First-principles data

HSE06 gives a (10-10) film of NbN (niobium mononitride) (approx. thickness 8 Å, Ta instead of the outermost Nb) (remark: doubtful: this k-mesh is coarse for a metal) an electron work function of 3.92 eV.